DFT results

Task: estimate the DFT-r2SCAN result for orthorhombic perovskite potassium niobate (under 5 GPa pressure).
Answer: effective mass of electrons 0.48 mₑ

Task: estimate the AM05 result for Cs6AgAuS2 (P-6m2).
Answer: effective mass of electrons 0.59 mₑ

Q: What does r2SCAN+D3(BJ) give for TaMoReSe6 (Cm)?
A: The effective mass of electrons is 0.95 mₑ.

Q: What does DFT-r2SCAN give for LaSO (Cmce) (under biaxial strain of -3.6% in the (010) plane)?
A: The effective mass of electrons is 0.67 mₑ.

Task: estimate the DFT-r2SCAN result for germanium disulfide (P4$_{2}$/nmc) (under 4 GPa pressure).
Answer: effective mass of electrons 0.24 mₑ

Task: estimate the DFT-PBEsol result for Cd$_{5}$OTe$_{4}$ (I$\bar{4}$m2) (under uniaxial strain of -1.2% in the [001] direction).
Answer: effective mass of electrons 0.05 mₑ

Q: What does DFT-PBEsol give for KYHfTiO$_{6}$ (F$\bar{4}$3m) (keeping the KLaHfTiO$_{6}$ lattice)?
A: The effective mass of electrons is 0.51 mₑ.

Q: What does r2SCAN+D3(BJ) give for ScSb3S3Te3 (Pm) (remark: doubtful)?
A: The effective mass of electrons is 0.50 mₑ.

Task: estimate the DFT-PBEsol result for GaTaO4 (P1).
Answer: effective mass of electrons 1.41 mₑ

Q: What does BLYP+D3 give for C$_{4}$H$_{5}$N$_{3}$O$_{2}$ (P1) (under 6 GPa pressure) (remark: doubtful)?
A: The effective mass of electrons is 2.39 mₑ.

Q: What does r2SCAN+rVV10 give for GeSb$_{4}$S$_{7}$ (P$\bar{3}$m1)?
A: The effective mass of electrons is 0.23 mₑ.

Q: What does DFT-HSE06 give for Al4SnSiS2 (I-4)?
A: The effective mass of electrons is 0.36 mₑ.

Task: estimate the DFT-PBEsol result for CaB$_{2}$O$_{3}$F$_{2}$ (P31m) (keeping the SrB$_{2}$O$_{3}$F$_{2}$ lattice).
Answer: effective mass of electrons 0.60 mₑ

Q: What does DFT-PBEsol give for MoSe2 (P-6m2)?
A: The effective mass of electrons is 0.59 mₑ.
Measurements on MoSe2 (P63/mmc) find an electron mass of 0.8 m_e (monolayer).

Q: What does TM give for ZrTiGe$_{2}$O$_{8}$ (I$\bar{4}$) (under biaxial strain of -1.2% in the (001) plane) (remark: doubtful)?
A: The effective mass of electrons is 6.63 mₑ.

Task: estimate the DFT-r2SCAN result for SnB$_{2}$Te$_{4}$ (I422).
Answer: effective mass of electrons 0.33 mₑ

Q: What does DFT-PBEsol give for Al$_{4}$GaSb$_{5}$ (I$\bar{4}$) (remark: doubtful)?
A: The effective mass of electrons is 0.16 mₑ.

Task: estimate the rVV10 result for C$_{2}$H$_{6}$Cd (P2$_{1}$/c) (under 1 GPa pressure).
Answer: effective mass of electrons 0.73 mₑ

Task: estimate the LAK result for bismuth niobate (Cmc2$_{1}$) (under uniaxial strain of +1% in the [010] direction) (remark: doubtful: the result may have an error that comes from the set-up or the analysis).
Answer: effective mass of electrons 1.07 mₑ

Task: estimate the DFT-PBEsol result for CuCNS (P63mc) (+3.38% shear strain between [0001] and [11-20]).
Answer: effective mass of electrons 0.77 mₑ

Task: estimate the DFT (LDA) result for LiTaI6 (C2/m) (remark: doubtful).
Answer: effective mass of electrons 0.87 mₑ

Task: estimate the mBJ result for SnGeSi$_{8}$ (Imm2).
Answer: effective mass of electrons 0.30 mₑ

Task: estimate the DFT (LDA) result for Cd$_{2}$BiSbO$_{6}$ (R$\bar{3}$).
Answer: effective mass of electrons 0.80 mₑ

Task: estimate the DFT-r2SCAN result for BeCd$_{6}$S$_{7}$ (R3m).
Answer: effective mass of electrons 0.18 mₑ